DFT results

## selenium-doped GaAlAs2 (P-4m2) containing 6.8×10²⁰ cm⁻³ of substitutional Se_As (3.12% of that sublattice), long-range-ordered alloy, regularly spaced neutral dopants, constrained to the pristine r2SCAN cell, no SO coupling
TASK on r2SCAN geometries results
remark: the same calculation in HSE06 missed its lab check
calculated bandgap shift of the undoped host with the same number of added electrons and a uniform compensating background: -0.017 eV

## V-substituted 2H-MoTe2 (P63/mmc, 3.12% of Mo replaced, N_V = 4.1×10²⁰ cm⁻³), ordered uncharged dopants in a bulk layered crystal, r2SCAN+rVV10-optimized lattice of the undoped material, spin-orbit effects ignored
TASK on r2SCAN+rVV10 geometries results
remark: the same calculation in HSE06 missed its lab check
calculated ΔEg (undoped host, same hole density, jellium background): 0.002 eV

## W_Zn-doped Zn2SnO4 (P4122) at 3.12% Zn-site occupancy, 7.7×10²⁰ cm⁻³, neutral dopants periodically arranged on sites of symmetry 2 with 6-fold oxygen coordination, undoped lattice constants from r2SCAN, SOC omitted
TASK on r2SCAN geometries results
remark: the same calculation in HSE06 missed its lab check
calculated bandgap shift of the undoped host with the same number of added electrons and a uniform compensating background: -0.028 eV
optical bandgap increase of the undoped host with as many excess electrons in a homogeneous neutralizing background: 0.858 eV
electron optical effective mass (undoped host, same electron concentration, jellium background): 0.414 m_e
unscreened plasma frequency of the undoped host with the same number of electrons in a jellium background: 1.60 eV

## ZnO (space group P63mc) doped with 1.2×10²¹ cm⁻³ Bi (2.78% of the Zn sublattice), neutral dopants arranged periodically, fixed undoped r2SCAN cell, without spin-orbit interaction
r²SCAN results
remark: the same calculation in HSE06 missed its lab check
calculated bandgap shift of the undoped host with the same number of added electrons and a uniform compensating background: -0.025 eV
optical bandgap increase of the undoped host with as many excess electrons in a homogeneous neutralizing background: 1.335 eV
electron optical effective mass (undoped host, same electron concentration, jellium background): 0.469 m_e
unscreened plasma frequency of the undoped host with the same number of electrons in a jellium background: 1.86 eV

## Sb-substituted 2H-MoSe2 (P63/mmc, 2.08% of Se replaced, N_Sb = 6.7×10²⁰ cm⁻³), ordered uncharged dopants in a bulk layered crystal, r2SCAN+rVV10-optimized lattice of the undoped material, spin-orbit effects ignored
TASK on r2SCAN+rVV10 geometries results
remark: the same calculation in HSE06 missed its lab check
calculated ΔEg (undoped host, same hole density, jellium background): 0.006 eV

## As-substituted 2H-MoS2 (P63/mmc, 1.56% of S replaced, N_As = 5.8×10²⁰ cm⁻³), ordered uncharged dopants in a bulk layered crystal, r2SCAN+rVV10-optimized lattice of the undoped material, spin-orbit effects ignored
LAK on r2SCAN+rVV10 geometries results
remark: the same calculation in HSE06 missed its lab check
calculated ΔEg (undoped host, same hole density, jellium background): 0.003 eV
hole optical effective mass (undoped host, same hole concentration, jellium background): 0.838 m_e
unscreened plasma frequency ħω_p (undoped host, same hole density, compensating jellium): 0.974 eV

## Zn2SnO4 (P4122) with In on 3.12% of the Zn sites (7.7×10²⁰ cm⁻³), periodic array of neutral dopants, site beside 6 O, at the undoped r2SCAN lattice, site symmetry 2, no spin-orbit coupling
LAK on r2SCAN geometries results
remark: the same calculation in HSE06 missed its lab check; another form is close in energy, and other methods may prefer it
calculated bandgap shift of the undoped host with the same number of added electrons and a uniform compensating background: -0.004 eV
optical bandgap increase of the undoped host with as many excess electrons in a homogeneous neutralizing background: 0.940 eV
electron optical effective mass (undoped host, same electron concentration, jellium background): 0.399 m_e
unscreened plasma frequency of the undoped host with the same number of electrons in a jellium background: 1.63 eV

## R3m InGaZnO4 with 11.1% of the Zn atoms replaced by Ta (1.4×10²¹ cm⁻³), host crystal with unmixed Ga and Zn layers at its undoped r2SCAN lattice constants, regularly spaced neutral dopants on sites with mirror symmetry only, without spin-orbit effects
TASK on r2SCAN geometries results
remark: the same calculation in HSE06 missed its lab check; another form is close in energy, and other methods may prefer it
calculated bandgap shift of the undoped host with the same number of added electrons and a uniform compensating background: -0.052 eV
optical bandgap increase of the undoped host with as many excess electrons in a homogeneous neutralizing background: 1.766 eV
electron optical effective mass (undoped host, same electron concentration, jellium background): 0.623 m_e
unscreened plasma frequency of the undoped host with the same number of electrons in a jellium background: 2.46 eV

## Be-substituted AlAs (F-43m, Al-site dopant fraction 6.25%, dopant concentration 1.4×10²¹ cm⁻³), neutral dopants arranged periodically, fixed undoped r2SCAN cell, without spin-orbit interaction
TASK on r2SCAN geometries results
remark: the same calculation in HSE06 missed its lab check
calculated ΔEg (undoped host, same hole density, jellium background): 0.056 eV
hole optical effective mass (undoped host, same hole concentration, jellium background): 0.579 m_e
unscreened plasma frequency ħω_p (undoped host, same hole density, compensating jellium): 1.80 eV

## ZnO (space group P63mc) doped with 2.6×10²¹ cm⁻³ As (6.25% of the Zn sublattice), neutral dopants repeated periodically, r2SCAN lattice constants of the undoped host, site symmetry m (Cs), SOC neglected
r²SCAN results
remark: the same calculation in HSE06 missed its lab check
calculated bandgap shift of the undoped host with the same number of added electrons and a uniform compensating background: -0.057 eV
optical bandgap increase of the undoped host with as many excess electrons in a homogeneous neutralizing background: 1.958 eV
electron optical effective mass (undoped host, same electron concentration, jellium background): 0.583 m_e
unscreened plasma frequency of the undoped host with the same number of electrons in a jellium background: 2.50 eV

## BAs (F-43m) with C on 6.25% of the As sites (2.3×10²¹ cm⁻³), periodic array of neutral dopants, at the undoped r2SCAN lattice, no spin-orbit coupling
r²SCAN results
remark: the same calculation in HSE06 missed its lab check
calculated ΔEg (undoped host, same hole density, jellium background): 0.038 eV
hole optical effective mass (undoped host, same hole concentration, jellium background): 0.381 m_e
unscreened plasma frequency ħω_p (undoped host, same hole density, compensating jellium): 2.87 eV

## ZnO (space group P63mc) doped with 1.2×10²¹ cm⁻³ P (2.78% of the Zn sublattice), neutral dopants repeated periodically, r2SCAN lattice constants of the undoped host, site symmetry m (Cs), SOC neglected
HSE06 on r2SCAN geometries results
remark: this method missed its lab check; another form is close in energy, and other methods may prefer it
calculated bandgap shift of the undoped host with the same number of added electrons and a uniform compensating background: -0.136 eV
optical bandgap increase of the undoped host with as many excess electrons in a homogeneous neutralizing background: 1.223 eV
electron optical effective mass (undoped host, same electron concentration, jellium background): 0.437 m_e
unscreened plasma frequency of the undoped host with the same number of electrons in a jellium background: 1.93 eV